At the scalar-relativistic LDA level, a neutral H atom interacting with a neutral La atom in vacuum (lowest electronic state found, relative to the separated-atom limit) (remark: not checked against measurements) shows an interaction energy (0.6 Å apart) of 86.72 eV, an interaction energy (0.7 Å apart) of 53.15 eV, an interaction energy (0.8 Å apart) of 32.64 eV, an interaction energy (0.9 Å apart) of 19.93 eV, an interaction energy (1 Å apart) of 11.93 eV and an interaction energy (1.1 Å apart) of 6.792 eV. According to scalar-relativistic LDA, a neutral Na atom interacting with a neutral Br atom in vacuum (lowest electronic state found, relative to the separated-atom limit) (remark: not checked against measurements) has an interaction energy (1.1 Å apart) of 42.00 eV, an interaction energy (1.2 Å apart) of 28.52 eV, an interaction energy (1.3 Å apart) of 19.33 eV, an interaction energy (1.4 Å apart) of 12.67 eV, an interaction energy (1.5 Å apart) of 7.706 eV and an interaction energy (1.6 Å apart) of 4.019 eV. According to scalar-relativistic Hartree-Fock, a neutral Y atom interacting with a neutral Te atom in vacuum (lowest electronic state found, relative to the separated-atom limit) (remark: not checked against measurements) has an interaction energy (1.4 Å apart) of 59.39 eV, an interaction energy (1.5 Å apart) of 42.14 eV, an interaction energy (1.6 Å apart) of 29.57 eV, an interaction energy (1.8 Å apart) of 13.66 eV, an interaction energy (2 Å apart) of 4.869 eV and an interaction energy (2.2 Å apart) of 0.367 eV. At the scalar-relativistic MP2 level, an isolated pair of neutral H and O atoms (lowest electronic state found, relative to the separate atoms) (remark: not checked against measurements) shows an interaction energy (0.05 Å apart) of 1738.2 eV, an interaction energy (0.07 Å apart) of 1125.9 eV, an interaction energy (0.1 Å apart) of 690.8 eV, an interaction energy (0.125 Å apart) of 499.1 eV, an interaction energy (0.15 Å apart) of 376.4 eV and an interaction energy (0.2 Å apart) of 229.8 eV. According to scalar-relativistic LDA, a neutral Ne atom interacting with a neutral Hg atom in vacuum (lowest electronic state found, relative to the separated-atom limit) (remark: not checked against measurements) has an interaction energy (1.2 Å apart) of 42.36 eV, an interaction energy (1.3 Å apart) of 27.49 eV, an interaction energy (1.4 Å apart) of 17.95 eV, an interaction energy (1.5 Å apart) of 11.81 eV, an interaction energy (1.6 Å apart) of 7.817 eV and an interaction energy (1.8 Å apart) of 3.475 eV. According to scalar-relativistic LDA, the Sc–Sc pair (neutral atoms, isolated) (lowest electronic state found, relative to the separated-atom limit) (remark: not checked against measurements) has an interaction energy (0.5 Å apart) of 896.4 eV, an interaction energy (0.6 Å apart) of 528.8 eV, an interaction energy (0.7 Å apart) of 312.3 eV, an interaction energy (0.8 Å apart) of 183.0 eV, an interaction energy (0.9 Å apart) of 113.9 eV and an interaction energy (1 Å apart) of 74.54 eV. At the scalar-relativistic MP2 level, the Mo–Mo pair (neutral atoms, isolated) (lowest electronic state found, relative to the separated-atom limit) (remark: not checked against measurements) shows an interaction energy (0.45 Å apart) of 3565.0 eV, an interaction energy (0.5 Å apart) of 2564.7 eV, an interaction energy (0.6 Å apart) of 1443.0 eV, an interaction energy (0.7 Å apart) of 861.6 eV, an interaction energy (0.8 Å apart) of 515.4 eV and an interaction energy (0.9 Å apart) of 302.0 eV. According to scalar-relativistic ωB97M-V, a neutral Mo atom interacting with a neutral I atom in vacuum (lowest electronic state found, relative to the separated-atom limit) (remark: not checked against measurements) has an interaction energy (1.4 Å apart) of 55.52 eV, an interaction energy (1.5 Å apart) of 36.68 eV, an interaction energy (1.6 Å apart) of 23.82 eV, an interaction energy (1.8 Å apart) of 9.180 eV, an interaction energy (2 Å apart) of 2.134 eV and an interaction energy (2.2 Å apart) of -1.125 eV. According to scalar-relativistic LDA, a neutral Ga atom interacting with a neutral Ag atom in vacuum (lowest electronic state found, relative to the separated-atom limit) (remark: not checked against measurements) has an interaction energy (0.3 Å apart) of 9045.8 eV, an interaction energy (0.35 Å apart) of 6044.2 eV, an interaction energy (0.4 Å apart) of 4214.7 eV, an interaction energy (0.45 Å apart) of 3041.5 eV, an interaction energy (0.5 Å apart) of 2171.3 eV and an interaction energy (0.6 Å apart) of 1148.4 eV. According to scalar-relativistic LDA, a neutral Y atom interacting with a neutral Mo atom in vacuum (lowest electronic state found, relative to the separated-atom limit) (remark: not checked against measurements) has an interaction energy (0.7 Å apart) of 798.3 eV, an interaction energy (0.8 Å apart) of 493.4 eV, an interaction energy (0.9 Å apart) of 304.6 eV, an interaction energy (1 Å apart) of 188.0 eV, an interaction energy (1.1 Å apart) of 115.9 eV and an interaction energy (1.2 Å apart) of 71.42 eV. According to scalar-relativistic CCSD(T), a neutral Be atom interacting with a neutral Pt atom in vacuum (lowest electronic state found, relative to the separated-atom limit) (remark: not checked against measurements; lacks spin-orbit coupling, which matters here) has an interaction energy (0.7 Å apart) of 165.1 eV, an interaction energy (0.8 Å apart) of 99.21 eV, an interaction energy (0.9 Å apart) of 60.17 eV, an interaction energy (1 Å apart) of 35.70 eV, an interaction energy (1.1 Å apart) of 20.48 eV and an interaction energy (1.2 Å apart) of 11.03 eV. At the scalar-relativistic CCSD(T) level, a neutral Cl atom interacting with a neutral Fe atom in vacuum (lowest electronic state found, relative to the separated-atom limit) (remark: not checked against measurements) shows an interaction energy (1.1 Å apart) of 39.25 eV, an interaction energy (1.2 Å apart) of 24.47 eV, an interaction energy (1.3 Å apart) of 14.70 eV, an interaction energy (1.4 Å apart) of 8.118 eV and an interaction energy (1.5 Å apart) of 3.679 eV. At the scalar-relativistic ωB97M-V level, an isolated pair of neutral Be and Sb atoms (lowest electronic state found, relative to the separate atoms) (remark: not checked against measurements) shows an interaction energy (1.5 Å apart) of 6.303 eV, an interaction energy (1.6 Å apart) of 3.736 eV, an interaction energy (1.8 Å apart) of 0.788 eV, an interaction energy (2 Å apart) of -0.367 eV and an interaction energy (2.2 Å apart) of -0.677 eV. According to scalar-relativistic CCSD(T), an isolated pair of neutral Br and Ru atoms (lowest electronic state found, relative to the separate atoms) (remark: not checked against measurements) has an interaction energy (1 Å apart) of 180.0 eV, an interaction energy (1.1 Å apart) of 112.2 eV, an interaction energy (1.2 Å apart) of 70.29 eV, an interaction energy (1.3 Å apart) of 43.82 eV, an interaction energy (1.4 Å apart) of 27.02 eV and an interaction energy (1.5 Å apart) of 16.28 eV. According to scalar-relativistic ωB97M-V, a neutral Cl atom interacting with a neutral Bi atom in vacuum (lowest electronic state found, relative to the separated-atom limit) (remark: not checked against measurements) has an interaction energy (0.3 Å apart) of 8231.9 eV, an interaction energy (0.35 Å apart) of 5567.4 eV, an interaction energy (0.4 Å apart) of 3876.6 eV, an interaction energy (0.45 Å apart) of 2766.1 eV, an interaction energy (0.5 Å apart) of 2025.7 eV and an interaction energy (0.6 Å apart) of 1163.5 eV. According to scalar-relativistic CCSD(T), a neutral Cl atom interacting with a neutral Ca atom in vacuum (lowest electronic state found, relative to the separated-atom limit) (remark: not checked against measurements) has an interaction energy (0.15 Å apart) of 11746.8 eV, an interaction energy (0.2 Å apart) of 6746.9 eV, an interaction energy (0.25 Å apart) of 4317.8 eV, an interaction energy (0.3 Å apart) of 2942.9 eV, an interaction energy (0.35 Å apart) of 2020.1 eV and an interaction energy (0.4 Å apart) of 1432.5 eV. According to scalar-relativistic PBE0, a neutral Ne atom interacting with a neutral Br atom in vacuum (lowest electronic state found, relative to the separated-atom limit) (remark: not checked against measurements) has an interaction energy (1 Å apart) of 56.10 eV, an interaction energy (1.1 Å apart) of 36.28 eV, an interaction energy (1.2 Å apart) of 24.35 eV, an interaction energy (1.3 Å apart) of 16.84 eV, an interaction energy (1.4 Å apart) of 11.83 eV and an interaction energy (1.5 Å apart) of 8.324 eV. At the scalar-relativistic MP2 level, an isolated pair of neutral Y and Pt atoms (lowest electronic state found, relative to the separate atoms) (remark: not checked against measurements; lacks spin-orbit coupling, which matters here) shows an interaction energy (1.1 Å apart) of 145.3 eV, an interaction energy (1.2 Å apart) of 88.88 eV, an interaction energy (1.3 Å apart) of 53.72 eV, an interaction energy (1.4 Å apart) of 31.30 eV, an interaction energy (1.5 Å apart) of 16.99 eV and an interaction energy (1.6 Å apart) of 7.854 eV. At the scalar-relativistic ωB97M-V level, an isolated pair of neutral Tc and Sb atoms (lowest electronic state found, relative to the separate atoms) (remark: not checked against measurements) shows an interaction energy (2.4 Å apart) of -1.837 eV. At the scalar-relativistic Hartree-Fock level, a neutral Be atom interacting with a neutral Ti atom in vacuum (lowest electronic state found, relative to the separated-atom limit) (remark: not checked against measurements) shows an interaction energy (1.3 Å apart) of 8.966 eV, an interaction energy (1.4 Å apart) of 6.853 eV, an interaction energy (1.5 Å apart) of 5.136 eV, an interaction energy (1.6 Å apart) of 3.926 eV, an interaction energy (1.8 Å apart) of 2.478 eV and an interaction energy (2 Å apart) of 1.502 eV. According to scalar-relativistic Hartree-Fock, a neutral Se atom interacting with a neutral Rh atom in vacuum (lowest electronic state found, relative to the separated-atom limit) (remark: not checked against measurements) has an interaction energy (0.7 Å apart) of 720.3 eV, an interaction energy (0.8 Å apart) of 446.1 eV, an interaction energy (0.9 Å apart) of 281.5 eV, an interaction energy (1 Å apart) of 177.2 eV, an interaction energy (1.1 Å apart) of 109.6 eV and an interaction energy (1.2 Å apart) of 68.09 eV. According to scalar-relativistic LDA, an isolated pair of neutral Sr and Ba atoms (lowest electronic state found, relative to the separate atoms) (remark: not checked against measurements) has an interaction energy (3.75 Å apart) of 0.046 eV. According to scalar-relativistic MP2, an isolated pair of neutral Na and Ta atoms (lowest electronic state found, relative to the separate atoms) (remark: not checked against measurements; lacks spin-orbit coupling, which matters here) has an interaction energy (2 Å apart) of 2.145 eV, an interaction energy (2.4 Å apart) of 0.060 eV and an interaction energy (2.6 Å apart) of -0.320 eV. According to scalar-relativistic CCSD(T), a neutral Cr atom interacting with a neutral Br atom in vacuum (lowest electronic state found, relative to the separated-atom limit) (remark: not checked against measurements) has an interaction energy (1.6 Å apart) of 6.128 eV, an interaction energy (1.8 Å apart) of 0.152 eV and an interaction energy (2 Å apart) of -2.310 eV. At the scalar-relativistic PBE0 level, a neutral Br atom interacting with a neutral Au atom in vacuum (lowest electronic state found, relative to the separated-atom limit) (remark: not checked against measurements) shows an interaction energy (0.8 Å apart) of 599.4 eV, an interaction energy (0.9 Å apart) of 367.1 eV, an interaction energy (1 Å apart) of 225.9 eV, an interaction energy (1.1 Å apart) of 140.2 eV, an interaction energy (1.2 Å apart) of 87.70 eV and an interaction energy (1.3 Å apart) of 54.91 eV. At the scalar-relativistic MP2 level, a neutral Ru atom interacting with a neutral Te atom in vacuum (lowest electronic state found, relative to the separated-atom limit) (remark: not checked against measurements) shows an interaction energy (1 Å apart) of 260.7 eV, an interaction energy (1.1 Å apart) of 170.1 eV, an interaction energy (1.2 Å apart) of 109.9 eV, an interaction energy (1.3 Å apart) of 70.26 eV, an interaction energy (1.4 Å apart) of 43.80 eV and an interaction energy (1.5 Å apart) of 26.32 eV. According to scalar-relativistic ωB97M-V, the Ag–Ag pair (neutral atoms, isolated) (lowest electronic state found, relative to the separated-atom limit) (remark: not checked against measurements) has an interaction energy (2.4 Å apart) of -1.550 eV. At the scalar-relativistic Hartree-Fock level, an isolated pair of neutral Pd and Pb atoms (lowest electronic state found, relative to the separate atoms) (remark: not checked against measurements) shows an interaction energy (0.9 Å apart) of 504.3 eV, an interaction energy (1 Å apart) of 322.5 eV and an interaction energy (1.1 Å apart) of 209.8 eV. According to scalar-relativistic Hartree-Fock, a neutral Ne atom interacting with a neutral Pt atom in vacuum (lowest electronic state found, relative to the separated-atom limit) (remark: not checked against measurements) has an interaction energy (0.6 Å apart) of 636.9 eV, an interaction energy (0.7 Å apart) of 369.2 eV and an interaction energy (0.8 Å apart) of 224.5 eV. According to scalar-relativistic PBE0, a neutral Kr atom interacting with a neutral Rh atom in vacuum (lowest electronic state found, relative to the separated-atom limit) (remark: not checked against measurements) has an interaction energy (2.2 Å apart) of 0.527 eV, an interaction energy (2.4 Å apart) of 0.184 eV, an interaction energy (2.6 Å apart) of 0.139 eV, an interaction energy (2.8 Å apart) of 0.119 eV and an interaction energy (3 Å apart) of 0.054 eV. At the scalar-relativistic r2SCAN level, a neutral Ni atom interacting with a neutral Y atom in vacuum (lowest electronic state found, relative to the separated-atom limit) (remark: not checked against measurements) shows an interaction energy (1.2 Å apart) of 36.43 eV, an interaction energy (1.3 Å apart) of 20.84 eV, an interaction energy (1.4 Å apart) of 11.25 eV, an interaction energy (1.5 Å apart) of 5.398 eV, an interaction energy (1.6 Å apart) of 1.799 eV and an interaction energy (1.8 Å apart) of -1.633 eV. According to scalar-relativistic Hartree-Fock, an isolated pair of neutral Pd and Cd atoms (lowest electronic state found, relative to the separate atoms) (remark: not checked against measurements) has an interaction energy (2.4 Å apart) of 0.129 eV.